{"formula": "NbW2MoSe8", "sg": "Pmm2", "case": "Se_W[0] defect (site 1 of 2), 24-atom cell", "xc": "GFN1-xTB (tight binding)", "electronic density of states near the Fermi level (within about 0.4 eV) [states/eV per atom]": 0.344}
{"formula": "wurtzite AlN", "sg": "P63mc", "case": "(11-20) slab, 6.3 Å film", "xc": "AM05", "electron affinity χ [eV]": 3.0, "lab value": "AlN (P63mc): electron affinity = 1.9 eV"}
{"formula": "Li2VAlO4", "sg": "Pmmn", "case": "(100) surface, 10.1 Å film", "xc": "r2SCAN+D3(BJ)", "remark": "doubtful: it includes the strain energy of another functional's geometry", "surface energy per unit area [J/m²]": 1.0}
{"formula": "NbWS2Se2", "sg": "P-6m2", "case": "Sb_Se defect, 1 in 8", "xc": "PBE+D3(BJ)", "remark": "doubtful", "electronic density of states near the Fermi level (within about 0.4 eV) [states/eV per atom]": 0.518}
{"formula": "CoFe7N2", "sg": "P4/mmm", "xc": "DFT-PBE", "net magnetization [μB per atom]": 1.9}
{"formula": "beta-Si3N4", "sg": "P63/m", "case": "(0001) slab, 7.3 Å film", "xc": "rev-vdW-DF2", "ionisation energy [eV]": 6.0}
{"formula": "ScCl3", "sg": "R-3", "case": "isolated sheet, 2 layers", "xc": "PBE+D3(BJ)", "electron affinity χ [eV]": 4.3}
{"formula": "GaAl5N6", "sg": "P31m", "case": "(10-10) slab, 4.7 Å film", "xc": "PET-OMAD-S (machine-learned potential)", "surface energy per unit area [J/m²]": 2.4}
{"formula": "ordered K0.75Na0.25H", "sg": "Pm-3m", "xc": "DFT-PBEsol", "ρ [g/cm³]": 1.484, "average nearest-neighbor distance [Å]": 2.723, "a-axis lattice constant [Å]": 5.446, "mean interatomic distance between sodium and its 6 nearest neighbouring atoms [Å]": 2.723, "mean interatomic distance between potassium and its 6 nearest neighbouring atoms [Å]": 2.723}
{"formula": "MoSiC2", "sg": "P-4m2", "case": "In_Mo defect, 1 in 8", "xc": "DFT-PBEsol", "substitutional energy [eV]": 0.0}
{"formula": "ordered In0.75Ga0.25Te0.5Se0.5", "sg": "P3m1", "case": "In_Ga[0] defect, 32-atom cell", "xc": "r2SCAN+D3(BJ)", "calculated largest energy gap near the Fermi level [eV]": 0.590, "calculated energy gap between occupied and unoccupied states [eV]": 0.590}
{"formula": "PdNb2S3Se3", "sg": "Cm", "case": "isolated sheet, 1 layer", "xc": "PET-MAD-S 1.6 (machine-learned potential)", "remark": "doubtful: it includes the strain energy of another functional's geometry", "formation enthalpy [eV/atom]": -0.9}
{"formula": "ordered Ta0.5Nb0.5Co3", "sg": "P4/mmm", "case": "Nb_Ta[0] defect, 32-atom cell", "xc": "r2SCAN+rVV10", "electronic density of states near the Fermi level (within about 0.4 eV) [states/eV per atom]": 0.880}
{"formula": "HfVTe4", "sg": "P2/m", "xc": "rev-vdW-DF2", "average interlayer spacing [Å]": 6.551}
{"formula": "ordered W0.5Mo0.5S1.5Se0.5", "sg": "Cm", "case": "isolated sheet, 1 layer", "xc": "PBE+D3(BJ)", "remark": "doubtful", "ionisation energy [eV]": 5.8}
{"formula": "CePdBi", "sg": "F-43m", "case": "(110) slab, 12.1 Å film", "xc": "DFT-PBE", "net magnetization [μB per atom]": 0.3}
{"formula": "ordered WS0.75Se0.75Te0.5", "sg": "P3m1", "case": "Cl_Te defect (site 1 of 2), 1 in 6", "xc": "r2SCAN+D3(BJ)", "a-axis lattice constant [Å]": 3.282, "unit-cell edge length c [Å]": 26.26, "average distance from the dopant site to its 3 nearest neighbors [Å]": 2.484, "per-atom volume change ΔV/V_0 [%]": -1.083}
{"formula": "SiO2", "sg": "P3121", "case": "V_Si[0] defect, 27-atom cell, Si-rich", "xc": "DFT (LDA)", "remark": "doubtful", "E_f [eV]": 17.3}
{"formula": "cubic BaMnO3", "case": "V_Mn[0] defect, 40-atom cell, from the pure elements", "xc": "DFT-PBEsol", "E_f [eV]": 6.4}
{"formula": "Hf2Pt2Se3S5", "case": "sheet", "xc": "PW91", "remark": "doubtful: it includes the strain energy of another functional's geometry", "mixing enthalpy ΔH_mix with respect to HfPtSe4 and HfPtS4 in the same 2D structure [meV atom⁻¹]": -12.89}
{"formula": "CsGaRe2O6", "sg": "P4/mmm", "case": "N_O defect (4-fold site), 16.7% N", "xc": "WC", "electronic density of states near the Fermi level (within about 0.4 eV) [states/eV per atom]": 0.470, "maximum local spin moment [μ_B]": 0.334}
{"formula": "SnSiO4", "sg": "Pmn21", "case": "(100) surface, 4.5 Å film", "xc": "HSE06+D3(BJ)", "remark": "doubtful: the cell's symmetry or starting geometry may have kept it from a lower structure", "calculated E_gap [eV]": 0.8}
{"formula": "TiSiO4", "sg": "Cmmm", "case": "(010) slab, 6.3 Å film", "xc": "vdW-DF-cx", "ionisation energy [eV]": 7.8}
{"formula": "ordered Sc0.5Al0.5N", "sg": "Pmn21", "xc": "GW (G₀W₀@PBEsol)", "calculated E_gap [eV]": 2.6}